Calculated properties

crystal, space group, method, remark, result
Mg2Au2In, P4/mbm, r2SCAN meta-GGA, -, In quadrupolar coupling constant CQ (absolute value) 223 MHz; position of the highest-frequency peak in the indium NQR spectrum 37.2 MHz
intermetallic MgV5Ru6, Immm, r2SCAN meta-GGA, -, mean atoms-in-molecules (AIM) charge on Mg 1.58 e; mean atoms-in-molecules (AIM) charge on V 1.12 e; mean atoms-in-molecules (AIM) charge on Ru -1.20 e
Ga2ZnSe2S2, P1, r2SCAN meta-GGA, -, theoretical E_gap 2.36 eV
C15 Os2La, Fd-3m, r2SCAN meta-GGA, -, ΔEf -0.03 eV atom⁻¹
Rb2Mg3SnAs4 (rubidium magnesium tin arsenide), Cm, HSE06 hybrid DFT, -, theoretical minimum direct band gap 0.31 eV; theoretical SOC-corrected band gap 0.25 eV; theoretical lowest direct energy gap with spin–orbit effects 0.25 eV
intermetallic Ba2Ag3AuIn4, P-4m2, r2SCAN meta-GGA, -, partial DOS of Ba 5d states at EF per eV and Ba atom 0.73; partial DOS of Ag 4d states at EF per eV and Ag atom 0.061; partial DOS of Au 5d states at EF per eV and Au atom 0.099; partial DOS of In 5s states at EF per eV and In atom 0.052; partial DOS of In 5p states at EF per eV and In atom 0.80
HfTaNi4, Imma, r2SCAN meta-GGA, -, reflectivity at 450 nm 53 %; reflectivity at 550 nm 44 %; reflectivity at 633 nm 42 %; reflectivity at 650 nm 42 %
HfZrIr4Zn2, P4/mmm, r2SCAN meta-GGA, -, interband contribution to ε2 at 3 eV 17; interband contribution to ε2 at 5 eV 13
KLiSO4, Pna21, r2SCAN+SOC, -, VB spin splitting 0.00 meV; conduction-electron spin splitting 0.00 meV
intermetallic Ca2LaAg, P4mm, r2SCAN meta-GGA, -, compression modulus 26 GPa
CsBi2Br7 (cesium bismuth bromide), P-1, r2SCAN+rVV10, -, elastic stiffness C45 0.3 GPa; elastic stiffness C46 -0.7 GPa; elastic stiffness C56 1.0 GPa
Ca3IrSi3 (calcium iridium silicide), Cmcm, r2SCAN meta-GGA, -, modulus of rigidity 50.4 GPa; elastic modulus (E) 125 GPa; Poisson coefficient 0.24; ρ_calc 4.52 g/cc; inverse volume compressibility 78.6 GPa; AU 0.49
Sm2Rh3Ge5, Ibam, r2SCAN meta-GGA, -, compression modulus 134 GPa
C11H12ClO4P, P-1, r2SCAN+rVV10, -, elastic stiffness C44 7.3 GPa; elastic stiffness C55 4.3 GPa; elastic stiffness C66 7.3 GPa; elastic stiffness C14 -0.1 GPa; elastic stiffness C15 -4.0 GPa; elastic stiffness C16 -4.7 GPa
Ba4TiP4 (barium titanium phosphide), P-43n, r2SCAN+SOC, -, r2SCAN+SOC band gap 1.29 eV
intermetallic Y2MgAl3, P63/mmc, r2SCAN meta-GGA, -, DOS(EF) 0.69 per eV per atom
Hf2CoRu5B2 (hafnium cobalt ruthenium boride), P4/mbm, r2SCAN meta-GGA, -, "plasma energy 3.04 eV; √⟨v_F²⟩ 3.44 ×10⁵ m/s; product of electrical resistivity ρ and carrier mean free path λ 19.8 ×10⁻¹⁶ Ω m²; minimum plasma frequency 2.56 eV; ωp,max 3.81 eV; resistivity × MFP along the best axis 12.8 ×10⁻¹⁶ Ω m²"
C12H13NOS, P21, r2SCAN+rVV10, -, ΔEf -0.13 eV atom⁻¹
CuYOTe, P4/nmm, r2SCAN meta-GGA, -, modulus of rigidity 31.2 GPa; elastic modulus (E) 83.0 GPa; Poisson coefficient 0.33; ρ_calc 6.60 g/cc; inverse volume compressibility 80.3 GPa; AU 1.5
CaSi23 (calcium silicide), Pm-3n, r2SCAN meta-GGA, -, atomic volume 22.0 A^3/atom
ThSn2O6 (thorium tin oxide), C2/m, r2SCAN shifted to the HSE06 gap, -, refractive index n (λ → ∞) 1.90; clamped-ion dielectric permittivity ε(∞) 3.60; refractive index at 589 nm 1.93; static electronic birefringence 0.034; birefringence (λ = 589 nm) 0.037; Abbe's number 41
intermetallic Mg5Rh4Pd, P4/mmm, r2SCAN meta-GGA, "metallic, and in good metals electrons carry most of the heat", "Pugh's ratio B/G 1.95; vl 5.40 km/s; transverse elastic wave velocity vt 2.98 km/s; average elastic wave velocity vm 3.32 km/s; θ_Debye 401 K; κph,min 1.0 W/mK"
Ta6FeGa2, P-62m, r2SCAN meta-GGA, -, tantalum 5d occupation number per atom 4.0; occupied Ta 5d band center relative to the Fermi level -2.18 eV; iron 3d occupation number per atom 6.8; occupied Fe 3d band center relative to the Fermi level -2.31 eV; gallium 4s occupation number per atom 1.1; occupied Ga 4s band center relative to the Fermi level -7.30 eV
Rb2NpBr2Cl4, I4/mmm, r2SCAN+rVV10, -, ΔEf -2.17 eV atom⁻¹